Computed values

| formula | space group | case | functional | formation energy [eV] |
|---|---|---|---|---|
| Ti6AlC4 (titanium aluminum carbide) | Cmcm | neutral V_Al defect, μ_Al at the Al-rich limit | DFT-r2SCAN | 2.11 |
| Y2Bi4S9 (yttrium bismuth sulfide) | C2/m | neutral V_S defect, μ_S at the S-rich limit | HSE06+D3 | 2.46 |
| LiCdAl3As4 | P-43m | neutral Cd vacancy, Cd-rich | DFT-r2SCAN | 2.86 |
| KLa2AlSe5 (potassium lanthanum aluminum selenide) | I4/mcm | neutral V_Se defect, μ_Se at the Se-rich limit | DFT-r2SCAN | 2.87 |
| Er2ZnSe4 (erbium zinc selenide) | R-3m | neutral V_Se defect, μ_Se at the Se-rich limit | DFT-r2SCAN | 3.78 |
| Hf3Ni3Sb4 | I-43d | neutral Ni vacancy, Ni-rich | DFT-r2SCAN | 1.33 |
| Ta4In4LaBa7O24 | P-42m | neutral V_O defect, μ_O at the O-rich limit | DFT-r2SCAN | 4.36 |
| CaPb2S3 | C2/m | neutral S vacancy, S-rich | r2SCAN+rVV10 | 3.16 |
| RbB5C7N4 | P3m1 | neutral V_N defect, μ_N at the N-rich limit | DFT-r2SCAN | 7.90 |
| K3Cu3W2S7 (potassium copper tungsten sulfide) | P21 | neutral V_Cu defect, μ_Cu at the Cu-rich limit | DFT-r2SCAN | 1.30 |
| KY2AgTe4 (potassium yttrium silver telluride) | Cmcm | neutral V_Te defect, μ_Te at the Te-rich limit | r2SCAN+rVV10 | 2.21 |
| Sn4W4O17 | P1 | neutral O vacancy, O-rich | r2SCAN+U | 1.75 |
| EuB2O4 | Pccn | neutral B vacancy, B-rich | DFT-r2SCAN | 0.75 |
| KNa2Cu3P2 | R-3m | neutral Cu vacancy, Cu-rich | DFT-r2SCAN | 1.26 |
| Li23Zr12N23 (lithium zirconium nitride) | P1 | neutral V_N defect, μ_N at the N-rich limit | DFT-r2SCAN | 4.15 |
| GaSc2SiSe4 | P-3m1 | neutral V_Se defect, μ_Se at the Se-rich limit | DFT-HSE06 | 3.40 |
| Li2TiN2 (lithium titanium nitride) | Pmma | neutral V_N defect, μ_N at the N-rich limit | DFT-r2SCAN | 4.28 |
| Mg2Ag2SrLi4Na3Te8 | C2/m | neutral V_Ag defect, μ_Ag at the Ag-rich limit | DFT-r2SCAN | 1.03 |
| K8Sr8Sn8HCl38F | P1 | neutral Sn vacancy, Sn-rich | r2SCAN+rVV10 | 0.01 |
| Zr2RhB6 | Pbam | neutral Zr vacancy, Zr-rich | DFT-r2SCAN | 3.66 |
| Al35VN36 (aluminum vanadium nitride) | P3m1 | neutral Vac_N defect, μ_N at the N-rich limit | DFT-r2SCAN | 4.72 |
| ZnBeSi2As4 | I-42m | neutral V_Zn defect, μ_Zn at the Zn-rich limit | DFT-r2SCAN | 2.50 |
| Hf3WMoP6O24 | R3 | neutral V_W defect, μ_W at the W-rich limit | r2SCAN+U | 1.92 |
| PbMg2ZrO6 (lead magnesium zirconium oxide) | R3 | neutral V_O defect, μ_O at the O-rich limit | DFT-r2SCAN | 2.16 |
| PbLa2Se4 | I-42d | neutral Se vacancy, Se-rich | r2SCAN+rVV10 | 3.56 |
| rutile TiO2 | - | neutral V_O defect, μ_O at the O-rich limit | DFT-r2SCAN | 5.05 |
| MnFeSi (manganese iron silicide) | Pnma | neutral V_Fe defect, μ_Fe at the Fe-rich limit | DFT-r2SCAN | 1.49 |
| Ca6Bi2S9 (calcium bismuth sulfide) | P-31m | neutral V_S defect, μ_S at the S-rich limit | r2SCAN+rVV10 | 3.02 |
| TiVO3 (titanium vanadium oxide) | R3c | neutral Vac_Ti defect, μ_Ti at the Ti-rich limit | r2SCAN+U | 4.61 |
| delafossite ScAgO2 | - | neutral V_O defect, μ_O at the O-rich limit | DFT-HSE06 | 4.43 |
| Mg2AlNbO6 | R3 | neutral O vacancy, O-rich | DFT (LDA) | 6.71 |
| calcite-type GaBO3 | R-3c | neutral Ga vacancy, Ga-rich | DFT-r2SCAN | 11.10 |